First-principles data

With PET-OMAD-S+D3(BJ) (machine-learned potential), we obtain for Sn4Si4CGe7 (space group Cm) a bulk modulus of 70 GPa.
Calculations on Sr2AuP (strontium gold phosphide) (space group R3m) with r²SCAN yield a bulk modulus of 33 GPa.
With SevenNet-0 (machine-learned potential), we obtain for the Sr-Ca-Cd-Al compound Sr4CaCdAl14 (space group I-42m) a bulk modulus of 46 GPa.
With MACE-MPA-0 (machine-learned potential), we obtain for Ti2Zn5Si (titanium zinc silicide) (space group Pbam) a bulk modulus of 122 GPa.
Calculations on the Gd-Pd-In compound GdPd4In (space group F-43m) with SevenNet-0 (machine-learned potential) yield a bulk modulus of 128 GPa.
Calculations on Ca2Al3Se6 (calcium aluminum selenide) (space group C2/m) with r²SCAN yield a bulk modulus of 55 GPa.
With r²SCAN, we obtain for Ba2Zr3O8 (barium zirconium oxide) (space group C2/m) a bulk modulus of 109 GPa.
Calculations on the Pt-Ni compound Pt4Ni5 (space group I4/mmm) with EAM (force field) yield a bulk modulus of 205 GPa.
With r²SCAN, we obtain for CaHgO2 (calcium mercury oxide) (space group C2/m) a bulk modulus of 77 GPa.
With SevenNet-0 (machine-learned potential), we obtain for La2Nb2O5S2 (space group I4/mmm) a bulk modulus of 114 GPa.
Calculations on CaYSe2 (calcium yttrium selenide) (space group P4/mmm) with PBEsol yield a bulk modulus of 70 GPa.
Calculations on ordered Sn0.25Ge0.5Si0.25Se0.25S1.75 (space group P1) with HSE06 yield a bulk modulus of 20 GPa.
With MACE-MPA-0 (machine-learned potential), we obtain for Sc2VFeO6 (scandium vanadium iron oxide) (space group P21/c) a bulk modulus of 153 GPa.
Calculations on the Rh-Sn-Pb compound Rh6SnPb (space group Cmmm) with HSE06 yield a bulk modulus of 220 GPa.
Calculations on Nb7C3N4 (space group P-6m2) with HSE06 yield a bulk modulus of 323 GPa.
With PET-OMat-S (machine-learned potential), we obtain for the Hf-Zr-Co-In compound Hf3Zr3CoIn2 (space group P-62m) a bulk modulus of 99 GPa.